Simulation summary

reaction Al(C2H5)(Cp)* → Al(Cp)* + C2H5* on Al-terminated θ-CuAl2(001); harmonic transition-state theory on RPBE//rev-vdW-DF2 (remark: a bond is so stretched that an adsorbate may be little more than its pieces; the path may not begin at the reactant's pose); log10(k_1/s⁻¹), forward step, T = 200 °C 5.9; log10(k_1/s⁻¹), forward step, T = 300 °C 6.9; log10(k_1/s⁻¹), forward step, T = 400 °C 7.7
orthorhombic yttrium fluoride, Ag incorporated on the Y sublattice; DD-RSH-CAM (remark: this charge state isn't settled); shortest Ag–F bond length, q = +3 1.85 Å; Ag dopant offset from the lattice site at q = +3 0.61 Å; shortest Ag–F bond length, q = +2 1.88 Å; Ag dopant offset from the lattice site at q = +2 0.57 Å; shortest Ag–F bond length, q = 0 2.00 Å; Ag dopant offset from the lattice site at q = 0 0.41 Å
gas-phase reaction Hf(NEtMe)(OMe)3 → Hf(NHMe)(OMe)3 + C2H4; ωB97M(2)//PBE0-D3(BJ) (remark: not checked against measurements); ΔrH(298 K) 87.9 kJ mol⁻¹
ion-pair production in the gas phase (e + ReH2 → ReH⁺ + H⁻ + e); PBE0-D3(BJ)//ωB97X-D3(BJ) (remark: not checked against measurements; a ground state's spin is unsure); thermodynamic energy threshold E_thr at 0 K 9.39 eV
dissociation of adsorbed Rh(cyclo[CCHCHCHCH])(C2H4)2 into Rh(C2H4)2* and cyclo[CCHCHCHCH]* on Rh(111); RPBE//rev-vdW-DF2 (remark: this method puts whole depositions too far uphill); reaction energy relative to isolated adsorbed species, without coadsorbate interactions 0.40 eV
the gas-phase dissociative ionization e⁻ + W(CO)3(PH3) → W(CO)2(PH3)⁺ + CO + 2 e⁻; r²SCAN-D4//ωB97X-D3(BJ) (remark: not checked against measurements; a ground state's spin is unsure); thermodynamic energy threshold E_thr at 0 K 9.81 eV
selenium at the Σ5 (310)[001] symmetric tilt grain boundary in fcc copper, one solute per 0.81 nm² of boundary area; r2SCAN meta-GGA (remark: only its sign was checked against measurements); Rice-Wang ΔW_sep per solute, no solute migration to a better surface site after cleavage (< 0 embrittling) -1.90 eV; work of separation with solute minus that without, per area (solute not moved to another surface site after cleavage) -0.38 J m-2
reaction Ti(N(CH3)2)2(HCl)(NH2)* → Ti(N(CH3)2)2(NH2)* + HCl* on N/Ti-terminated TiN(100); RPBE//rev-vdW-DF2 (remark: only an estimate, as no saddle converged; a reactant or product has no intact minimum; further bonds break past the saddle; the top lies below the separated reactants or products); activation barrier relative to the adsorbed reactant -0.03 eV
InGaZnO4 (amorphous, quench rate = 3 K/ps), In atom (with a share of the trapped electrons; neighbours O at 2.04, 2.18, 2.23, 2.34 and 2.59 Å; nearest metal Zn at 2.65 Å; 2.31 Å from the defect) at an O vacancy (charge 0; the missing O was bonded to 1 In, 1 Ga and 2 Zn; nearest metals Zn at 1.4 Å, Zn at 1.7 Å, In at 2.3 Å, Ga at 2.7 Å and Ga at 3.1 Å); LAK ΔSCF on r²SCAN geometries (remark: not checked against measurements; a learned potential made the glass; includes a lasting rearrangement of the glass); In 3d core-level shift (CLS) from the mean In binding energy in the pristine film -0.60 eV
reaction Hf(N(CH3)2)(NH)* → Hf(HN(CH3)2)N* on Hf/N-terminated HfN(100); RPBE//rev-vdW-DF2 (remark: the program warned about an electronic state); activation barrier relative to the adsorbed reactant 1.57 eV
α-cristobalite SiO2(101) slab with single (Q3) silanols at a coverage of 4.9 nm⁻², C atom (bonded to 2 H, O and C; one of 4 alike) of intact adsorbed Ti(OEt)4, adsorbate coverage of 0.61 per nm²; r²SCAN ΔSCF on r²SCAN+rVV10 geometries (remark: its lab check passed, but had no case like this); C 1s XPS peak position on a binding-energy scale zeroed at the adsorbate-free surface's vacuum level and calibrated with one measured line 291.44 eV
gas-phase electron–NbCl4 collision process yielding the NbCl3⁺ fragment ion, a neutral Cl atom and 2 free electrons; ωB97M-V//ωB97X-D3(BJ) (remark: not checked against measurements); thermodynamic energy threshold E_thr at 0 K 12.16 eV
gaseous Mo(C2H4)(CO)2, name: dicarbonyl(ethylene)molybdenum; ωB97M-V without VV10//ωB97X-D3(BJ) (remark: not checked against measurements); static electronic polarizability (α_xx + α_yy + α_zz)/3 14.8 Å3
amorphous Si3N4, surface groups: 4.3 NH2/nm² + 4.3 NH/nm², HfCl4 adsorbed on a full inhibitor layer of butanoic acid (bound by nPrCOOH + NH2* → C4H7O2* + NH3; 4.3 per nm²), less one molecule per cell,, 1.16 nm² surface unit cell; r²SCAN+rVV10 (remark: not checked against measurements; one patch of a glass that a learned potential made; the slab has a lower form); molecular adsorption energy, E(surface + molecule) − E(surface) − E(molecule) -1.49 eV
substitutional chlorine impurity (Cl_O) in amorphous In-Ga-Zn-O of composition In:Ga:Zn = 5:1:3, first shell of the O site before the defect is introduced: Ga at 1.79 Å, Zn at 1.88 Å, In at 2.10 Å; r2SCAN meta-GGA (remark: a learned potential made the glass; not checked against measurements; one site in one model); reaction energy E_r for occupying the vacant O site from ½Cl2 (charge state going from 0 to +1, electron chemical potential at the CBM, negative if downhill) -1.79 eV; reaction energy E_r for occupying the vacant O site from ½Cl2 (charge state going from +2 to +1, electron chemical potential at the CBM, negative if downhill) -0.72 eV
monoclinic HfO2(001) on amorphous SiO2, O atom (bonded to 2 Hf at 1.92 to 1.95 Å with an angle of 159°; 2.7 Å from the defect's centre; 0.7 Å into the monoclinic HfO2 from the interface) at an O vacancy with added 2 H (charge 0; 1.2 Å into the monoclinic HfO2 from the interface) in a stack; PBEsol ΔSCF on HSE06 geometries (remark: atoms' shifts narrowly missed their lab check; one small model of the interface); O 1s core-level shift (CLS) referenced to the mean binding energy within the m-HfO2 in the absence of the defect -0.45 eV; O 1s binding energy shift due to initial-state effects, taking as reference the mean line inside the defect-free monoclinic HfO2 layer -0.47 eV; final-state (screening) contribution to the O 1s binding-energy shift with respect to the mean peak position inside the monoclinic HfO2 without the defect 0.02 eV
NaCl-type ZnO with Mg substituting 8.33% of the cations, unstressed, disorder represented by a single Zn44Mg4O48 quasirandom cell; HSE06 on r²SCAN+rVV10 geometries (remark: the same calculation in r2SCAN+rVV10 missed its lab check); energy referenced to the wurtzite polymorph 227.5 meV per formula unit
Ru(C6H6)(chd) adsorbed on Ru(0001) precovered with 10.1 H per nm², 1.59 nm² cell, chd: 1,3-cyclohexadiene; optB88-vdW//rev-vdW-DF2 (remark: the same calculation in rev-vdW-DF2 missed its lab check on clean surfaces; the search may have missed a lower arrangement of the layer); E_ad (negative = bound) -1.35 eV; E_ads − E_ads(clean surface), positive if weaker 0.30 eV
wurtzite AlN with Mg on 8.33% of the cation sites and Si on 8.33% of the cation sites, stress-free, one quasi-random Al40Mg4Si4N48 cell, lowest unconstrained path found for polarization reversal in 48 formula units; DFT-LDA (remark: not checked against measurements); switching barrier E_b 87.4 meV per formula unit
gas-phase electron-impact dissociative ionization GeCl2Br + e⁻ → Br⁺ + GeCl2 + 2e⁻; PBE0-D3(BJ)//ωB97X-D3(BJ) (remark: not checked against measurements); thermodynamic energy threshold E_thr at 0 K 13.26 eV
Hf0.5Zr0.5O2 (Pca2₁) doped with Si at 6.25% of the cation sublattice, (111) film, -2% biaxial strain, Hf15Zr15Si2O64 SQS cell, single domain, axis 1 = long axis, axis 3 ∥ P (fluorite reference); DFT (PBEsol) (remark: not checked against measurements); elastic constant C44 77 GPa; elastic constant C55 39 GPa; elastic constant C66 98 GPa
HF2⁻ attack on Si(GeH3)2(OH)–H (molecular model of SiGe) in water with rupture of the Si–H bond, 3 additional explicit H₂O, etchant at 1 mol L⁻¹, associative reaction path; PBE0-D3(BJ)/SMD//B3LYP-D4 (remark: this method missed its lab check; the change with temperature is unreliable); log10 of the per-bond transition state theory rate in s⁻¹ at 80 °C in 1 M etchant 1.7
α-alumina in R-3c, No. 167, interstitial Fe atom, charge -1, spin 1/2, about C1 symmetry, nucleus: Al with 6 O at 1.84 to 1.98 Å and 1 Fe at 2.26 Å, 2.26 Å from the atom with the most spin; r²SCAN on HSE06 geometries (remark: this charge is never the stable one); quadrupole coupling constant C_Q(²⁷Al) -9.01 MHz; local spin population from Voronoi analysis 0.002 electrons
gaseous WHCl, name: chlorohydridotungsten; r²SCAN-D4//ωB97X-D3(BJ) (remark: not checked against measurements); vertical ionization energy 8.37 eV; adiabatic IP 8.18 eV; vertical electron affinity 1.00 eV; adiabatic EA 1.39 eV; anion vertical electron detachment energy (VEDE) 2.07 eV
Al on In's site with added H near the interface of amorphous HfO2 on amorphous In2O3, 6.7 Å into the amorphous In2O3 from interface 1; HSE06 hybrid DFT (remark: one site in one model; shallow levels aren't counted); stable charge state across the a-In2O3 band gap 1 e
non-crystalline Ga-Zn oxide of metal composition Ga:Zn = 5:1, O atom (bonded to 3 Ga; 2.91 Å from the defect) at an O vacancy holding one H (charge -1; as H on metal; the missing O was bonded to 3 Ga; nearest metals Ga at 1.5 Å, Ga at 1.7 Å, Ga at 1.9 Å, Ga at 3.3 Å and Ga at 3.5 Å); r2SCAN meta-GGA (remark: such values missed their lab check; a learned potential made the glass; metals trap two of the electrons, and in HSE06 such forms are almost never as stable as charge +1); ¹⁷O C_Q 5.05 MHz; EFG tensor asymmetry 0.56
Ga2O3 with an amorphous structure, O atom (bonded to 3 Ga; 3.30 Å from the defect) at an O vacancy holding one H (charge -1; as H on metal; the missing O was bonded to 3 Ga; nearest metals Ga at 1.3 Å, Ga at 1.6 Å, Ga at 2.6 Å, Ga at 3.5 Å and Ga at 3.5 Å); LAK on r²SCAN geometries (remark: such values missed their lab check; a learned potential made the glass; metals trap two of the electrons, and in HSE06 such forms are almost never as stable as charge +1); ¹⁷O C_Q 5.38 MHz
the reaction Mo((CH3)3CN)2(N(CH3)2)2* → Mo(CH3C(CH2)(CH3)N)((CH3)3CN)(N(CH3)2)2* + H* on Mo(110) precovered with 9.1 O per nm², 1.75 nm² cell; harmonic transition-state theory on r²SCAN+rVV10//rev-vdW-DF2 (remark: the same calculation in rev-vdW-DF2 missed its lab check on clean surfaces' barriers; the layer rearranges into a higher form than its reference, and a lower one may exist; may be too fast, as any rise to the separated fragments isn't counted); log10(k_1/s⁻¹), forward step, T = 200 °C -0.1; log10(k_1/s⁻¹), forward step, T = 300 °C 2.2; log10(k_1/s⁻¹), forward step, T = 400 °C 3.8
first transition state in the aqueous cleavage of the Ti-N bond of Ti(OH)3-NHTi(OH)3 (a cluster model of the oxidised surface of a nitride of Ti) by Cl⁻, 3 further explicit waters, etchant at 1 mol/L, a path on which the metal first binds the new group; at this point: Ti-Cl forms; B3LYP-D4/C-PCM; distance between the central Ti and the leaving N 1.905 Å; magnitude of the unstable-mode frequency 32 cm-1; Ti-Cl distance (forming bond) 3.504 Å; ∠(incoming group···central atom–leaving group) 88 degrees
the gas-phase reaction Pb(NEt2)2 → Pb(NEt2) + NEt2; a collision-limit estimate on r²SCAN-D4//PBE0-D3(BJ) (remark: not checked against measurements); log10 of the upper limit to the high-pressure-limit rate constant (s⁻¹) at 200 °C 1.9; log10 of the upper limit to the high-pressure-limit rate constant (s⁻¹) at 300 °C 5.1; log10 of the upper limit to the high-pressure-limit rate constant (s⁻¹) at 400 °C 7.4
CuAl in C2/m, (100) surface, outer planes as cut: Al/Cu/AlCu/Cu at depths of 0.0/0.1/1.2/2.3 Å, axes: 12.1 × 4.1 × 6.9 Å; optB88-vdW//rev-vdW-DF2 (remark: not checked against measurements); surface energy σ 1.32 J m-2
amorphous-phase Zr2Al2O7, reaction Al-O + NH3 → Al-NH2 + H-O of one molecule with one Al-O bond, attack at Al with 5 O nearest neighbors, breaking a typical 1.96 Å bond to O, which has 1 Al and 2 Zr neighbors and bond angles of 102° and 139° with that bond; r²SCAN+rVV10 (remark: a learned potential made the glass; other bonds change too); ΔZPE of the pre-reaction complex (vs. free molecule + bare glass) 0.17 eV